Calculated properties

PdCoNi in #187 | PBE | formation energy 0.10 eV/atom
Cd₃HgTe₄ in #215 | PBEsol | volume 34.0 Å³/atom